Computed values

Fr2TlCl3 (R-3c, no. 167) | r2SCAN+rVV10 | average Bader charge of Fr: 0.86 e | average Bader charge of Tl: 0.73 e | average Bader charge of Cl: -0.82 e
C16H11Cl3O5 (P-1, no. 2) | r2SCAN+rVV10 | average Bader charge of C: 0.25 e | average Bader charge of H: 0.24 e | average Bader charge of O: -1.21 e | average Bader charge of Cl: -0.19 e
zinc cobaltite (ZnCo2O4) (Fd-3m, no. 227) | r2SCAN+U | average Bader charge of Zn: 1.34 e | average Bader charge of Co: 1.51 e | average Bader charge of O: -1.09 e
HgHI (C2, no. 5) | r2SCAN+rVV10 | average Bader charge of Hg: 0.28 e | average Bader charge of H: -0.01 e | average Bader charge of I: -0.27 e
Gd3SbO7 (Cmcm) | r²SCAN | average Bader charge of Gd: 2.18 e | average Bader charge of Sb: 3.07 e | average Bader charge of O: -1.37 e
Ta2Ni2Ru (P4/mbm) | r²SCAN | average Bader charge of Ta: 1.39 e | average Bader charge of Ni: -0.99 e | average Bader charge of Ru: -0.80 e
Th2Ni17-type Lu2Fe17 (P63/mmc) | r²SCAN | average Bader charge of Lu: 1.61 e | average Bader charge of Fe: -0.19 e
Cs2VIBr5 (I4mm, no. 107) | r2SCAN+U+rVV10 | average Bader charge of Cs: 0.85 e | average Bader charge of V: 1.72 e | average Bader charge of I: -0.50 e | average Bader charge of Br: -0.58 e